DFT results

Cs8I4Br3 in C2/m, no. 12; r2SCAN+rVV10; average partial charge on cesium by Bader partitioning: 0.78 e; average partial charge on iodine by Bader partitioning: -0.82 e; average partial charge on bromine by Bader partitioning: -0.86 e
LaScAs2 in R-3m, no. 166; r²SCAN; average partial charge on lanthanum by Bader partitioning: 1.64 e; average partial charge on scandium by Bader partitioning: 1.70 e; average partial charge on arsenic by Bader partitioning: -1.67 e
KLi2PS4 in I-42m; r²SCAN; average partial charge on potassium by Bader partitioning: 0.82 e; average partial charge on lithium by Bader partitioning: 0.90 e; average partial charge on phosphorus by Bader partitioning: 1.58 e; average partial charge on sulfur by Bader partitioning: -1.05 e
Tl2MgO4 in Imma, no. 74; r²SCAN; average partial charge on thallium by Bader partitioning: 1.55 e; average partial charge on magnesium by Bader partitioning: 1.76 e; average partial charge on oxygen by Bader partitioning: -1.21 e
C36H30Ge2O2 in P-1, no. 2; r2SCAN+rVV10; average partial charge on germanium by Bader partitioning: 1.79 e; average partial charge on hydrogen by Bader partitioning: 0.05 e; average partial charge on carbon by Bader partitioning: -0.11 e; average partial charge on oxygen by Bader partitioning: -0.67 e
Sc2Pd8Si in Immm, no. 71; r²SCAN; average partial charge on scandium by Bader partitioning: 1.65 e; average partial charge on palladium by Bader partitioning: -0.55 e; average partial charge on silicon by Bader partitioning: 1.11 e
CH5N5O in Fdd2, no. 43; r2SCAN+rVV10; average partial charge on carbon by Bader partitioning: 1.87 e; average partial charge on hydrogen by Bader partitioning: 0.52 e; average partial charge on oxygen by Bader partitioning: -1.30 e; average partial charge on nitrogen by Bader partitioning: -0.63 e
CsFeBP2O8(OH) in P21/c, no. 14; r2SCAN+U; average partial charge on cesium by Bader partitioning: 0.92 e; average partial charge on iron by Bader partitioning: 2.07 e; average partial charge on hydrogen by Bader partitioning: 0.59 e; average partial charge on boron by Bader partitioning: 2.45 e; average partial charge on phosphorus by Bader partitioning: 3.89 e; average partial charge on oxygen by Bader partitioning: -1.54 e